Calculated properties

At the r2SCAN level, the (10-13) surface of Co3Si2 (space group P-3m1) (no spin) shows a specific surface energy of 2.39 J m⁻².